{"compound": "Nb3GeC", "space_group": "Cmcm", "system": "(130) surface", "method": "r2SCAN", "work function [eV]": 4.3}
{"compound": "(1 1 0) RuIr2 surface", "space_group": "Immm", "method": "r2SCAN", "work function [eV]": 5.4}